r2SCAN predicts that interstitial Bi in amorphous Ta36Si14N50 (largest interstitial voids as initial sites, relaxed, arithmetic mean over sites) (remark: not checked against measurements; a learned potential made the glass; the glass settled further at some sites) has a solution energy with bulk bismuth as the reference state of 2.43 eV.
r2SCAN-D4/SMD//B3LYP-D4 predicts that the aqueous cleavage of the Hf-N bond of Hf(NH2)3-NHHf(NH2)3 (a cluster model of a nitrogen-rich nitride of Hf) by OH⁻ (explicit solvation by 3 extra waters, 1 molar etchant, hydrolytic mechanism) (remark: this method missed its lab check; the change with temperature is unreliable; the metal has fewer neighbors than in many solids, so may react far more easily than its film; the metal may hold too few waters; ωB97M-V's barriers on metals are below measured ones; forms with a further bridge, which can be much lower, were left out) has a per-bond log10 TST rate (rate in s⁻¹) for 1 M etchant at T = 80 °C of 5.9.
PBEsol gives monoclinic (P21/c) Hf0.5Zr0.5O2 with V on 6.25% of the cation sites and N on 3.12% of the anion sites (stress-free, one quasi-random Hf15Zr15V2O62N2 cell) (remark: not checked against measurements) a pseudocubic lattice parameter, shortest axis of 5.109 angstrom, an intermediate pseudo-cubic cell parameter of 5.165 angstrom and a long-axis lattice parameter of the pseudocubic cell of 5.282 angstrom.
HSE06 ΔSCF on r2SCAN geometries gives an O atom (neighbours Zn at 1.86 Å (which has 3 O), In at 2.15 Å (6 O), In at 2.17 Å (6 O), In at 2.31 Å (5 O); 2.54 Å from the defect) at an O vacancy (charge 0; the missing O was bonded to 2 In, 1 Ga and 1 Zn; nearest metals Ga at 1.7 Å, In at 2.1 Å, In at 2.4 Å, Zn at 2.7 Å and Zn at 2.9 Å) in amorphous indium gallium zinc oxide with an atomic ratio of In:Ga:Zn = 2:1:3 (remark: not checked against measurements; a learned potential made the glass; it may ionize in a larger cell) an O 1s core-level shift (CLS) from the mean O binding energy in the pristine film of 0.26 eV.
RPBE + Boltzmann transport gives CaZn5 [P6/mmm, hexagonal] (remark: the same calculation in r2SCAN missed its lab check) an a-axis phonon-limited resistivity at 373 K of 23.3 μΩ cm, a ρph along the c axis at 373 K of 15.0 μΩ cm and a direction-averaged phonon-limited resistivity at 373 K of 19.7 μΩ cm.
PBEsol ΔSCF on r2SCAN+rVV10 geometries gives a surface O atom (bonded to Si, and to Si of the adsorbate; 0.4 Å below the adsorbate-free surface's top heavy atom) beside the adsorbed product of the step O-SiCl3* + H2O → O-SiCl2(OH)* + HCl (earlier: SiCl4 binds at O-H and loses Cl as HCl) on α-cristobalite SiO2(101) with 4.9 single silanols per nm² (coverage 0.61 per nm²) (remark: its lab check passed, but had no case like this; the product may have lower forms) an O 1s BE (vs. E_vac of the adsorbate-free surface, one-point calibration to experiment) of 538.14 eV and an O 1s chemical shift referenced to the substrate's own O 1s line of 0.20 eV.
unimolecular rate theory on CCSD(T)//PBE0-D3(BJ) predicts that gaseous MoOBr (10 Pa in a N2 background of 100 Pa) (remark: the same calculation in ωB97M-V missed its lab check on main-group rates) has a log10 of the upper limit to the total single-step unimolecular decomposition rate in s⁻¹ at 100 °C of -46.3, a log10 of the upper limit to the total single-step unimolecular decomposition rate in s⁻¹ at 200 °C of -34.5, a log10 of the upper limit to the total single-step unimolecular decomposition rate in s⁻¹ at 300 °C of -26.9 and a log10 of the upper limit to the total single-step unimolecular decomposition rate in s⁻¹ at 400 °C of -21.5.
r2SCAN gives tetragonal (P42/nmc) HfO2 with Sc on 6.25% of the cation sites and compensating vacancies on 1.56% of the O sites (clamped to the polar phase's (001) plane at -3% biaxial strain, in its own lowest orientation, one quasi-random Hf30Sc2O63 cell) (remark: the same calculation in r2SCAN+rVV10 missed its lab check; the tetragonal cell has distorted in this method) an energy above the polar Pca2_1 film of 21.1 meV per formula unit.
HSE06 on r2SCAN geometries gives an O atom (bonded to 3 In and 1 Ga at 1.86 to 2.39 Å) in amorphous indium gallium zinc oxide with an atomic ratio of In:Ga:Zn = 5:1:3 (defect-free, melt-quenched sample 3) (remark: such values missed their lab check; a learned potential made the glass) a NQCC C_Q for ¹⁷O of 2.17 MHz.
r2SCAN predicts that sub-stoichiometric tetragonal HfO2 (P42/nmc) with 6.25% uncompensated vacancies on O sites (Hf32O60 supercell, cell shape and volume relaxed to zero stress) (remark: the same calculation in r2SCAN+rVV10 missed its lab check; the tetragonal cell is distorted, and is tetragonal only on average) has a tr(ε^S)/3 (static, relative) of 39.7, a minimum principal static dielectric constant (clamped, constant strain) of 19.4, an ε2^S (static, ε1^S ≤ ε2^S ≤ ε3^S, principal values) of 40.3 and a maximum principal value of the clamped static dielectric tensor (constant strain) of 59.3.
DD-r2SCAN gives an Al–H defect pair (Al_La–H_i) in hexagonal lanthanum oxide [P-3m1, trigonal] (energetically preferred configuration in each charge state) (remark: not checked against measurements) a V_rel (q = -1, EF = VBM) of -2.1 Å³, an Ω_rel for q = -1 with EF at the conduction-band minimum of -2.6 Å³, a slope of defect formation energy vs. (001) biaxial tensile strain, charge state -1, Fermi level at VBM of 154 meV/%, a strain derivative of the defect formation energy for uniaxial stress along [100] (tensile strain positive), charge state -1, EF at the VBM, minimum over defect orientations of 6 meV/% and a max. dE_f/dε over orientations (uniaxial stress ∥ [100], tensile ε > 0, q = -1, EF = E_VBM) of 42 meV/%.
r2SCAN gives an H atom (of a hydroxyl; nearest O at 0.975 and 2.47 Å; its O has Ga at 1.91 Å (which has 4 O), Ga at 2.02 Å (4 O)) at an O vacancy holding two H (charge +2; as one H on metal and a hydroxyl; the missing O was bonded to 3 Ga; nearest metals Ga at 1.6 Å, Ga at 2.0 Å, Ga at 2.7 Å, Ga at 3.4 Å and Ga at 3.4 Å) in amorphous Ga-Zn mixed oxide with a molar Ga-to-Zn ratio of 2:1 (remark: such values missed their lab check, which had only other elements; a learned potential made the glass; includes a lasting rearrangement of the glass) a ²H quadrupole coupling constant C_Q of 0.271 MHz and an electric field gradient asymmetry parameter of 0.04.